First-principles data

* an isolated pair of neutral Rh and Au atoms, lowest electronic state found: scalar-relativistic r2SCAN relative energy E_rel of the second-lowest vs. the lowest electronic configuration found at 0.9 Å 0.37 eV, relative energy E_rel of the second-lowest vs. the lowest electronic configuration found at 1 Å 0.02 eV, relative energy E_rel of the second-lowest vs. the lowest electronic configuration found at 1.1 Å 0.30 eV, relative energy E_rel of the second-lowest vs. the lowest electronic configuration found at 1.2 Å 0.44 eV, relative energy E_rel of the second-lowest vs. the lowest electronic configuration found at 1.3 Å 0.12 eV, relative energy E_rel of the second-lowest vs. the lowest electronic configuration found at 1.4 Å 0.23 eV
* isolated system of one neutral lithium atom and one neutral chromium atom, minimum-energy electronic state among those found: scalar-relativistic r2SCAN relative energy E_rel of the second-lowest vs. the lowest electronic configuration found at 0.07 Å 0.60 eV, relative energy E_rel of the second-lowest vs. the lowest electronic configuration found at 0.2 Å 0.52 eV, relative energy E_rel of the second-lowest vs. the lowest electronic configuration found at 0.25 Å 0.21 eV, relative energy E_rel of the second-lowest vs. the lowest electronic configuration found at 0.3 Å 0.08 eV, relative energy E_rel of the second-lowest vs. the lowest electronic configuration found at 0.35 Å 0.51 eV, relative energy E_rel of the second-lowest vs. the lowest electronic configuration found at 0.9 Å 0.74 eV
* an isolated pair of neutral Ag and Cs atoms, lowest electronic state found: scalar-relativistic r2SCAN relative energy E_rel of the second-lowest vs. the lowest electronic configuration found at 0.5 Å 0.16 eV, relative energy E_rel of the second-lowest vs. the lowest electronic configuration found at 0.7 Å 0.12 eV, relative energy E_rel of the second-lowest vs. the lowest electronic configuration found at 0.8 Å 0.01 eV, relative energy E_rel of the second-lowest vs. the lowest electronic configuration found at 0.9 Å 0.55 eV, relative energy E_rel of the second-lowest vs. the lowest electronic configuration found at 1.5 Å 0.99 eV, relative energy E_rel of the second-lowest vs. the lowest electronic configuration found at 1.6 Å 0.99 eV
* an isolated pair of neutral Ag and La atoms, lowest electronic state found: scalar-relativistic r2SCAN relative energy E_rel of the second-lowest vs. the lowest electronic configuration found at 1.5 Å 0.66 eV, relative energy E_rel of the second-lowest vs. the lowest electronic configuration found at 1.6 Å 0.48 eV, relative energy E_rel of the second-lowest vs. the lowest electronic configuration found at 1.8 Å 0.20 eV, relative energy E_rel of the second-lowest vs. the lowest electronic configuration found at 2 Å 0.03 eV, relative energy E_rel of the second-lowest vs. the lowest electronic configuration found at 2.2 Å 0.03 eV, relative energy E_rel of the second-lowest vs. the lowest electronic configuration found at 2.4 Å 0.07 eV
* isolated system of one neutral iridium atom and one neutral bismuth atom, minimum-energy electronic state among those found: scalar-relativistic r2SCAN relative energy E_rel of the second-lowest vs. the lowest electronic configuration found at 0.5 Å 0.81 eV, relative energy E_rel of the second-lowest vs. the lowest electronic configuration found at 0.7 Å 0.92 eV, relative energy E_rel of the second-lowest vs. the lowest electronic configuration found at 0.8 Å 0.94 eV, relative energy E_rel of the second-lowest vs. the lowest electronic configuration found at 0.9 Å 0.97 eV, relative energy E_rel of the second-lowest vs. the lowest electronic configuration found at 1 Å 0.99 eV, relative energy E_rel of the second-lowest vs. the lowest electronic configuration found at 1.1 Å 0.94 eV
* isolated system of one neutral silicon atom and one neutral iridium atom, minimum-energy electronic state among those found: scalar-relativistic r2SCAN relative energy E_rel of the second-lowest vs. the lowest electronic configuration found at 0.25 Å 0.34 eV, relative energy E_rel of the second-lowest vs. the lowest electronic configuration found at 0.4 Å 0.95 eV, relative energy E_rel of the second-lowest vs. the lowest electronic configuration found at 0.45 Å 0.82 eV, relative energy E_rel of the second-lowest vs. the lowest electronic configuration found at 0.5 Å 0.14 eV, relative energy E_rel of the second-lowest vs. the lowest electronic configuration found at 0.9 Å 0.21 eV, relative energy E_rel of the second-lowest vs. the lowest electronic configuration found at 1 Å 0.05 eV
* isolated system of one neutral niobium atom and one neutral technetium atom, minimum-energy electronic state among those found: scalar-relativistic r2SCAN relative energy E_rel of the second-lowest vs. the lowest electronic configuration found at 0.3 Å 0.24 eV, relative energy E_rel of the second-lowest vs. the lowest electronic configuration found at 0.35 Å 0.79 eV, relative energy E_rel of the second-lowest vs. the lowest electronic configuration found at 0.4 Å 0.23 eV, relative energy E_rel of the second-lowest vs. the lowest electronic configuration found at 0.45 Å 0.42 eV, relative energy E_rel of the second-lowest vs. the lowest electronic configuration found at 0.5 Å 0.11 eV, relative energy E_rel of the second-lowest vs. the lowest electronic configuration found at 0.6 Å 0.25 eV
* an isolated pair of neutral Cd and Ba atoms, lowest electronic state found: scalar-relativistic r2SCAN relative energy E_rel of the second-lowest vs. the lowest electronic configuration found at 1.8 Å 0.81 eV, relative energy E_rel of the second-lowest vs. the lowest electronic configuration found at 2 Å 0.60 eV, relative energy E_rel of the second-lowest vs. the lowest electronic configuration found at 2.2 Å 0.38 eV, relative energy E_rel of the second-lowest vs. the lowest electronic configuration found at 2.4 Å 0.17 eV, relative energy E_rel of the second-lowest vs. the lowest electronic configuration found at 2.6 Å 0.04 eV, relative energy E_rel of the second-lowest vs. the lowest electronic configuration found at 2.8 Å 0.24 eV
* isolated system of one neutral neon atom and one neutral iodine atom, minimum-energy electronic state among those found: scalar-relativistic r2SCAN relative energy E_rel of the second-lowest vs. the lowest electronic configuration found at 2.4 Å 0.53 eV, relative energy E_rel of the second-lowest vs. the lowest electronic configuration found at 2.6 Å 0.31 eV, relative energy E_rel of the second-lowest vs. the lowest electronic configuration found at 2.8 Å 0.17 eV, relative energy E_rel of the second-lowest vs. the lowest electronic configuration found at 3 Å 0.09 eV
* an isolated pair of neutral Ne and Au atoms, lowest electronic state found: scalar-relativistic r2SCAN relative energy E_rel of the second-lowest vs. the lowest electronic configuration found at 0.8 Å 0.61 eV, relative energy E_rel of the second-lowest vs. the lowest electronic configuration found at 0.9 Å 0.48 eV, relative energy E_rel of the second-lowest vs. the lowest electronic configuration found at 1 Å 0.45 eV, relative energy E_rel of the second-lowest vs. the lowest electronic configuration found at 1.1 Å 0.12 eV
* isolated system of one neutral copper atom and one neutral molybdenum atom, minimum-energy electronic state among those found: scalar-relativistic r2SCAN relative energy E_rel of the second-lowest vs. the lowest electronic configuration found at 0.8 Å 0.79 eV, relative energy E_rel of the second-lowest vs. the lowest electronic configuration found at 0.9 Å 0.97 eV, relative energy E_rel of the second-lowest vs. the lowest electronic configuration found at 1 Å 0.98 eV, relative energy E_rel of the second-lowest vs. the lowest electronic configuration found at 1.1 Å 0.43 eV, relative energy E_rel of the second-lowest vs. the lowest electronic configuration found at 1.2 Å 0.42 eV, relative energy E_rel of the second-lowest vs. the lowest electronic configuration found at 1.3 Å 0.05 eV
* isolated system of one neutral chlorine atom and one neutral lutetium atom, minimum-energy electronic state among those found: scalar-relativistic r2SCAN relative energy E_rel of the second-lowest vs. the lowest electronic configuration found at 0.8 Å 0.28 eV, relative energy E_rel of the second-lowest vs. the lowest electronic configuration found at 0.9 Å 0.66 eV, relative energy E_rel of the second-lowest vs. the lowest electronic configuration found at 1 Å 0.48 eV, relative energy E_rel of the second-lowest vs. the lowest electronic configuration found at 1.1 Å 0.07 eV, relative energy E_rel of the second-lowest vs. the lowest electronic configuration found at 1.2 Å 0.25 eV, relative energy E_rel of the second-lowest vs. the lowest electronic configuration found at 1.3 Å 0.45 eV
* isolated system of one neutral vanadium atom and one neutral xenon atom, minimum-energy electronic state among those found: scalar-relativistic r2SCAN relative energy E_rel of the second-lowest vs. the lowest electronic configuration found at 2.6 Å 0.21 eV, relative energy E_rel of the second-lowest vs. the lowest electronic configuration found at 2.8 Å 0.15 eV, relative energy E_rel of the second-lowest vs. the lowest electronic configuration found at 3 Å 0.11 eV
* isolated system of one neutral arsenic atom and one neutral tungsten atom, minimum-energy electronic state among those found: scalar-relativistic r2SCAN relative energy E_rel of the second-lowest vs. the lowest electronic configuration found at 0.35 Å 0.77 eV, relative energy E_rel of the second-lowest vs. the lowest electronic configuration found at 0.4 Å 0.13 eV, relative energy E_rel of the second-lowest vs. the lowest electronic configuration found at 0.45 Å 0.29 eV, relative energy E_rel of the second-lowest vs. the lowest electronic configuration found at 0.5 Å 0.71 eV, relative energy E_rel of the second-lowest vs. the lowest electronic configuration found at 1.1 Å 0.29 eV, relative energy E_rel of the second-lowest vs. the lowest electronic configuration found at 1.2 Å 0.47 eV
* isolated system of one neutral germanium atom and one neutral silver atom, minimum-energy electronic state among those found: scalar-relativistic r2SCAN relative energy E_rel of the second-lowest vs. the lowest electronic configuration found at 0.8 Å 0.76 eV, relative energy E_rel of the second-lowest vs. the lowest electronic configuration found at 1 Å 0.70 eV, relative energy E_rel of the second-lowest vs. the lowest electronic configuration found at 1.2 Å 0.89 eV, relative energy E_rel of the second-lowest vs. the lowest electronic configuration found at 1.3 Å 0.52 eV, relative energy E_rel of the second-lowest vs. the lowest electronic configuration found at 1.4 Å 0.23 eV, relative energy E_rel of the second-lowest vs. the lowest electronic configuration found at 1.6 Å 0.17 eV
* isolated system of one neutral vanadium atom and one neutral tungsten atom, minimum-energy electronic state among those found: scalar-relativistic r2SCAN relative energy E_rel of the second-lowest vs. the lowest electronic configuration found at 0.7 Å 0.64 eV, relative energy E_rel of the second-lowest vs. the lowest electronic configuration found at 1.6 Å 0.17 eV, relative energy E_rel of the second-lowest vs. the lowest electronic configuration found at 1.8 Å 0.02 eV, relative energy E_rel of the second-lowest vs. the lowest electronic configuration found at 2 Å 0.22 eV